formula; symmetry; system; method; remark; substitution energy [eV]
monoclinic NaHf2VF11; C2/m; F-site Cl (Cl_F) (site 1 of 5), 1 in 22; r²SCAN; doubtful: two programs disagree under PBEsol; 3.01